Relaxed structures from a DFT study of In on Ga's site next to Zn on Ga's site in GaN (P63mc)

They can include metastable forms and reference structures, such as a clean host or a free molecule. Learned potentials proposed many of the starting structures, and made any amorphous part.

A periodic cell (Ga76InN78Zn, charge -1), relaxed in HSE06:
156
Lattice="11.1438 -2.7574 5.1846 -1.592 -8.2721 10.3692 6.3679 -5.5148 -10.3692" pbc="T T T"
N 7.96 -6.508 -8.444
Ga 6.378 -7.343 -7.786
N 9.541 -7.357 -5.823
N 12.703 -7.358 -5.827
N 6.363 -7.35 -5.825
N 4.759 -4.603 -5.791
Ga 6.374 -9.182 -5.197
Ga 4.776 -6.437 -5.178
Ga 7.955 -6.424 -5.179
Ga 11.122 -6.431 -5.189
N 6.379 -9.185 -3.248
N 9.555 -9.193 -3.233
N 12.732 -9.193 -3.232
N 15.911 -9.191 -3.232
N 4.775 -6.439 -3.223
N 7.959 -6.444 -3.214
N 11.134 -6.434 -3.231
N 3.179 -3.68 -3.226
N 6.357 -3.673 -3.218
Ga 4.781 -10.083 -2.617
Ga 7.962 -10.109 -2.597
Ga 11.143 -10.113 -2.593
Ga 14.328 -10.109 -2.594
Ga 6.371 -7.353 -2.587
Ga 9.547 -7.355 -2.589
Ga 12.723 -7.353 -2.593
Ga 15.904 -7.352 -2.559
Ga 4.776 -4.596 -2.591
Ga 7.958 -4.595 -2.609
N 6.505 -12.944 -0.692
N 4.779 -9.965 -0.691
N 7.961 -10.106 -0.647
N 11.146 -10.11 -0.638
N 14.325 -10.109 -0.64
N 9.555 -7.353 -0.635
N 12.731 -7.353 -0.638
N 3.17 -7.324 -0.638
N 6.38 -7.329 -0.635
N 4.782 -4.6 -0.637
N 7.965 -4.59 -0.646
N 11.148 -4.599 -0.642
N 3.209 -1.865 -0.649
In 4.788 -11.956 0.02
Ga 8.009 -11.954 0.012
Ga 11.159 -11.949 0.006
Ga 14.33 -11.945 -0.007
Ga 3.174 -9.157 0.003
Ga 6.385 -9.16 0.003
Ga 9.551 -9.192 0.005
Ga 12.735 -9.19 0.001
Ga 4.778 -6.432 0.001
Ga 7.968 -6.421 -0.002
Ga 11.144 -6.435 0.002
Ga 14.323 -6.435 0.007
Ga 3.192 -3.686 0.004
Ga 6.372 -3.677 -0.005
Ga 1.62 -0.955 0.011
N 8.026 -11.914 1.927
N 14.324 -11.941 1.942
N 9.55 -3.689 1.936
N 9.55 -14.706 1.951
N 11.163 -11.948 1.958
N 3.177 -9.173 1.956
N 6.367 -9.191 1.957
N 9.558 -9.178 1.956
N 12.734 -9.187 1.954
N 1.586 -6.428 1.955
N 4.779 -6.437 1.955
N 7.96 -6.434 1.953
N 11.144 -6.431 1.954
N 3.194 -3.691 1.954
N 6.37 -3.677 1.952
N 4.712 -11.914 2.095
Zn 6.391 -12.88 2.632
Ga 9.546 -12.858 2.588
Ga 12.742 -12.868 2.593
Ga 4.769 -10.1 2.627
Ga 7.962 -10.126 2.587
Ga 11.141 -10.111 2.59
Ga 14.324 -10.106 2.594
Ga 6.371 -7.359 2.593
Ga 9.553 -7.35 2.593
Ga 12.732 -7.35 2.596
Ga 3.18 -7.345 2.59
Ga 1.59 -4.586 2.585
Ga 4.779 -4.599 2.591
Ga 7.958 -4.598 2.59
Ga 11.144 -4.592 2.587
Ga 3.17 -1.836 2.585
Ga 6.358 -1.836 2.588
N 14.201 -15.697 4.492
N 9.554 -12.866 4.55
N 12.741 -12.869 4.55
N 1.595 -10.113 4.543
N 11.142 -10.109 4.547
N 3.183 -7.351 4.543
N 6.364 -7.361 4.548
N 9.551 -7.353 4.548
N 12.731 -7.344 4.549
N 1.593 -4.592 4.538
N 4.772 -4.601 4.545
N 7.939 -4.62 4.543
N 11.138 -4.592 4.536
N 4.772 -10.096 4.578
N 7.96 -10.109 4.55
N 6.374 -12.87 4.653
Ga 12.697 -14.715 5.185
Ga 4.784 -11.956 5.18
Ga 7.952 -11.953 5.192
Ga 11.141 -11.95 5.182
Ga 3.181 -9.188 5.19
Ga 6.37 -9.197 5.192
Ga 9.547 -9.194 5.183
Ga 12.724 -9.178 5.186
Ga 1.596 -6.427 5.174
Ga 4.776 -6.437 5.181
Ga 7.953 -6.447 5.185
Ga 11.139 -6.426 5.188
Ga 3.183 -3.673 5.18
Ga 6.36 -3.679 5.182
Ga 9.527 -3.704 5.183
N 12.713 -14.709 7.139
N 11.145 -11.947 7.139
N 3.181 -9.188 7.141
N 6.37 -9.192 7.148
N 9.55 -9.192 7.14
N 1.606 -6.428 7.12
N 4.781 -6.434 7.133
N 7.959 -6.436 7.14
N 11.132 -6.442 7.139
N 7.969 -11.941 7.158
Ga 9.553 -12.868 7.775
Ga 12.74 -12.87 7.77
Ga 1.595 -10.115 7.777
Ga 4.773 -10.112 7.776
Ga 7.963 -10.11 7.784
Ga 11.142 -10.109 7.775
Ga 0.03 -7.368 7.754
Ga 3.191 -7.352 7.775
Ga 6.368 -7.354 7.776
Ga 9.551 -7.356 7.778
N 4.782 -10.111 9.73
N 7.966 -10.105 9.74
N 11.145 -10.11 9.732
N 3.225 -7.358 9.72
N 6.378 -7.351 9.726
N 9.555 -7.354 9.734
Ga 7.963 -11.951 10.356
Ga 11.147 -11.954 10.359
Ga 3.189 -9.192 10.368
Ga 6.366 -9.188 10.362
Ga 9.556 -9.189 10.379
N 11.147 -11.961 12.306
N 6.357 -9.187 12.311
N 9.555 -9.192 12.343
Ga 7.937 -10.124 12.935

A periodic cell (Ga76InN78Zn, net moment 1 μB), relaxed in HSE06:
156
Lattice="11.1438 -2.7574 5.1846 -1.592 -8.2721 10.3692 6.3679 -5.5148 -10.3692" pbc="T T T"
N 7.96 -6.462 -8.381
Ga 6.36 -7.363 -7.766
N 6.364 -7.356 -5.815
N 9.55 -7.354 -5.815
N 12.714 -7.355 -5.824
N 4.778 -4.6 -5.826
Ga 6.368 -9.195 -5.182
Ga 9.556 -9.191 -5.182
Ga 4.773 -6.442 -5.182
Ga 7.958 -6.442 -5.181
Ga 11.138 -6.434 -5.18
N 6.372 -9.194 -3.23
N 9.571 -9.168 -3.23
N 12.739 -9.188 -3.233
N 15.917 -9.203 -3.234
N 4.778 -6.441 -3.231
N 7.96 -6.432 -3.229
N 11.145 -6.427 -3.229
N 3.196 -3.705 -3.235
N 6.369 -3.678 -3.236
Ga 4.746 -10.066 -2.586
Ga 7.986 -10.08 -2.588
Ga 11.151 -10.107 -2.594
Ga 14.323 -10.116 -2.597
Ga 6.371 -7.355 -2.59
Ga 12.73 -7.352 -2.594
Ga 15.882 -7.381 -2.598
Ga 9.557 -7.34 -2.59
Ga 4.785 -4.608 -2.592
Ga 7.96 -4.595 -2.593
N 7.965 -10.111 -0.633
N 11.145 -10.109 -0.639
N 14.324 -10.105 -0.643
N 4.772 -10.037 -0.647
N 9.551 -7.351 -0.638
N 12.735 -7.35 -0.64
N 3.173 -7.333 -0.637
N 6.377 -7.342 -0.639
N 4.781 -4.599 -0.64
N 7.96 -4.591 -0.64
N 11.134 -4.599 -0.649
N 3.188 -1.852 -0.637
N 6.414 -12.895 -0.451
Zn 4.739 -11.929 -0.057
Ga 7.989 -11.939 0.044
Ga 11.153 -11.946 0.002
Ga 14.325 -11.942 -0.002
Ga 6.365 -9.188 -0.008
Ga 9.553 -9.189 0.002
Ga 12.733 -9.188 -0.001
Ga 4.778 -6.437 -0.005
Ga 7.962 -6.428 -0.001
Ga 11.14 -6.435 -0.001
Ga 14.326 -6.436 -0.002
Ga 3.188 -3.686 -0.001
Ga 6.367 -3.676 -0.001
Ga 1.594 -0.952 0.042
N 14.303 -11.919 1.947
N 3.181 -9.187 1.947
N 4.777 -6.437 1.95
N 9.537 -14.705 1.955
N 7.98 -11.944 1.991
N 11.142 -11.944 1.955
N 6.375 -9.187 1.953
N 9.547 -9.196 1.955
N 12.726 -9.186 1.951
N 11.13 -6.458 1.952
N 1.587 -6.433 1.959
N 7.96 -6.433 1.953
N 3.188 -3.684 1.952
N 6.364 -3.678 1.953
N 9.55 -3.677 1.951
N 4.784 -11.955 2.095
Ga 6.409 -12.896 2.596
Ga 9.566 -12.871 2.606
Ga 12.73 -12.863 2.591
Ga 4.779 -10.067 2.588
Ga 7.961 -10.106 2.605
Ga 11.141 -10.109 2.594
Ga 14.316 -10.095 2.595
Ga 9.543 -7.364 2.593
Ga 12.732 -7.355 2.591
Ga 3.184 -7.349 2.583
Ga 6.37 -7.348 2.588
Ga 1.592 -4.591 2.587
Ga 4.777 -4.601 2.591
Ga 7.957 -4.596 2.592
Ga 11.125 -4.63 2.593
Ga 3.188 -1.854 2.605
Ga 6.347 -1.84 2.594
N 14.26 -15.657 4.537
N 12.731 -12.865 4.546
N 1.6 -10.117 4.534
N 4.776 -10.112 4.545
N 11.141 -10.108 4.549
N 3.193 -7.357 4.534
N 6.368 -7.358 4.542
N 9.549 -7.358 4.547
N 12.733 -7.349 4.546
N 1.594 -4.584 4.536
N 4.774 -4.599 4.545
N 7.951 -4.609 4.544
N 11.142 -4.598 4.548
N 6.373 -12.873 4.553
N 9.556 -12.868 4.557
N 7.96 -10.108 4.556
Ga 12.723 -14.71 5.174
Ga 4.778 -11.953 5.179
Ga 7.965 -11.948 5.185
Ga 11.147 -11.945 5.189
Ga 14.326 -11.937 5.173
Ga 3.178 -9.189 5.182
Ga 6.37 -9.189 5.185
Ga 9.553 -9.192 5.191
Ga 12.729 -9.185 5.187
Ga 1.613 -6.42 5.164
Ga 4.781 -6.435 5.182
Ga 7.957 -6.439 5.181
Ga 11.139 -6.435 5.182
Ga 6.367 -3.677 5.18
Ga 9.543 -3.676 5.174
N 12.729 -14.707 7.134
N 7.958 -11.949 7.135
N 11.146 -11.944 7.145
N 3.181 -9.191 7.138
N 6.364 -9.193 7.136
N 9.551 -9.194 7.145
N 1.712 -6.365 7.099
N 4.806 -6.43 7.135
N 7.965 -6.437 7.134
N 11.143 -6.436 7.135
Ga 9.551 -12.865 7.771
Ga 12.74 -12.87 7.768
Ga 1.605 -10.148 7.778
Ga 4.774 -10.113 7.775
Ga 7.954 -10.113 7.771
Ga 11.143 -10.109 7.79
Ga 6.381 -7.354 7.776
Ga 9.554 -7.351 7.771
In -0.014 -7.345 7.8
Ga 3.224 -7.346 7.779
N 4.769 -10.112 9.727
N 7.946 -10.112 9.719
N 3.198 -7.352 9.734
N 6.373 -7.353 9.728
N 9.55 -7.34 9.72
N 11.141 -10.107 9.757
Ga 11.142 -11.973 10.347
Ga 7.958 -11.946 10.367
Ga 3.179 -9.191 10.369
Ga 6.357 -9.19 10.366
Ga 9.522 -9.175 10.351
N 11.142 -12.088 12.282
N 6.326 -9.184 12.315
N 9.415 -9.114 12.284
Ga 7.903 -10.105 12.967

A periodic cell (Ga76InN78Zn, charge -1), relaxed in HSE06:
156
Lattice="11.1438 -2.7574 5.1846 -1.592 -8.2721 10.3692 6.3679 -5.5148 -10.3692" pbc="T T T"
N 7.958 -6.452 -8.383
Ga 6.361 -7.352 -7.77
N 6.363 -7.353 -5.815
N 9.551 -7.353 -5.815
N 12.716 -7.353 -5.823
N 4.767 -4.606 -5.804
Ga 6.37 -9.191 -5.185
Ga 9.556 -9.188 -5.183
Ga 4.773 -6.438 -5.177
Ga 7.958 -6.434 -5.182
Ga 11.141 -6.434 -5.181
N 6.375 -9.195 -3.237
N 9.573 -9.168 -3.23
N 12.74 -9.188 -3.233
N 15.919 -9.193 -3.23
N 4.778 -6.446 -3.223
N 7.96 -6.435 -3.226
N 11.147 -6.429 -3.229
N 3.193 -3.705 -3.227
N 6.368 -3.678 -3.233
Ga 4.749 -10.074 -2.58
Ga 7.985 -10.083 -2.589
Ga 11.153 -10.106 -2.594
Ga 14.333 -10.106 -2.597
Ga 6.372 -7.361 -2.587
Ga 9.558 -7.341 -2.589
Ga 12.74 -7.349 -2.594
Ga 15.927 -7.349 -2.585
Ga 4.786 -4.609 -2.593
Ga 7.959 -4.595 -2.596
N 4.775 -10.036 -0.666
N 11.135 -4.602 -0.653
N 7.966 -10.112 -0.635
N 11.146 -10.108 -0.638
N 14.325 -10.106 -0.642
N 9.552 -7.353 -0.636
N 12.734 -7.351 -0.638
N 3.172 -7.337 -0.634
N 6.38 -7.345 -0.635
N 4.782 -4.602 -0.638
N 7.961 -4.593 -0.641
N 3.19 -1.857 -0.635
N 6.431 -12.904 -0.497
Ga 7.974 -11.951 0.037
Zn 4.752 -11.936 0.04
Ga 11.154 -11.947 0.004
Ga 14.328 -11.942 -0.001
Ga 3.196 -9.194 -0.008
Ga 6.356 -9.2 -0.005
Ga 9.55 -9.193 0.002
Ga 12.735 -9.188 0
Ga 4.779 -6.441 -0.005
Ga 7.961 -6.431 0
Ga 11.141 -6.436 0
Ga 14.33 -6.439 0.003
Ga 3.19 -3.685 -0.001
Ga 6.368 -3.677 -0.002
Ga 1.597 -0.931 0.035
N 14.303 -11.921 1.943
N 9.551 -3.68 1.944
N 9.538 -14.705 1.955
N 7.972 -11.945 1.989
N 11.14 -11.945 1.957
N 3.185 -9.189 1.95
N 6.368 -9.192 1.958
N 9.546 -9.198 1.957
N 12.727 -9.188 1.954
N 11.129 -6.46 1.953
N 1.59 -6.432 1.959
N 4.778 -6.435 1.95
N 7.958 -6.434 1.955
N 3.19 -3.68 1.953
N 6.366 -3.677 1.953
N 4.767 -11.946 2.061
Ga 6.355 -12.864 2.588
Ga 9.554 -12.869 2.603
Ga 12.732 -12.866 2.592
Ga 4.774 -10.121 2.6
Ga 7.953 -10.111 2.601
Ga 11.14 -10.111 2.594
Ga 14.318 -10.101 2.6
Ga 3.189 -7.358 2.582
Ga 6.367 -7.359 2.588
Ga 9.542 -7.365 2.593
Ga 12.732 -7.355 2.594
Ga 1.594 -4.589 2.584
Ga 4.778 -4.6 2.591
Ga 7.96 -4.595 2.594
Ga 11.127 -4.627 2.591
Ga 3.181 -1.842 2.602
Ga 6.351 -1.837 2.594
N 14.261 -15.66 4.517
N 12.734 -12.866 4.546
N 1.603 -10.118 4.534
N 11.141 -10.109 4.549
N 3.195 -7.356 4.533
N 6.37 -7.356 4.544
N 9.551 -7.358 4.548
N 12.733 -7.351 4.549
N 1.596 -4.582 4.531
N 4.776 -4.598 4.546
N 7.954 -4.608 4.545
N 11.143 -4.598 4.546
N 6.375 -12.874 4.561
N 9.557 -12.867 4.557
N 4.775 -10.1 4.566
N 7.959 -10.107 4.557
Ga 12.741 -14.717 5.177
Ga 4.776 -11.951 5.17
Ga 7.959 -11.951 5.182
Ga 11.151 -11.95 5.187
Ga 3.183 -9.189 5.186
Ga 6.365 -9.19 5.188
Ga 9.552 -9.193 5.189
Ga 12.731 -9.188 5.188
Ga 1.616 -6.418 5.159
Ga 4.782 -6.435 5.182
Ga 7.959 -6.435 5.181
Ga 11.141 -6.429 5.182
Ga 6.371 -3.675 5.18
Ga 9.549 -3.661 5.177
N 12.733 -14.709 7.137
N 7.96 -11.949 7.136
N 11.147 -11.945 7.144
N 3.178 -9.188 7.144
N 6.367 -9.189 7.141
N 9.553 -9.192 7.144
N 1.719 -6.361 7.086
N 4.807 -6.429 7.135
N 7.967 -6.432 7.134
N 11.145 -6.433 7.134
Ga 9.552 -12.865 7.768
Ga 12.747 -12.873 7.765
Ga 1.601 -10.145 7.781
Ga 4.773 -10.113 7.772
Ga 7.956 -10.113 7.769
Ga 11.146 -10.109 7.787
Ga 6.384 -7.352 7.777
In -0.012 -7.346 7.797
Ga 3.221 -7.344 7.781
Ga 9.556 -7.347 7.769
N 4.771 -10.112 9.726
N 7.947 -10.113 9.715
N 3.206 -7.35 9.735
N 6.375 -7.352 9.728
N 9.553 -7.338 9.715
N 11.143 -10.108 9.751
Ga 11.145 -11.976 10.343
Ga 9.525 -9.175 10.347
Ga 7.96 -11.947 10.364
Ga 3.178 -9.19 10.367
Ga 6.359 -9.191 10.365
N 11.141 -12.094 12.27
N 6.327 -9.184 12.31
N 9.416 -9.114 12.269
Ga 7.911 -10.104 12.971
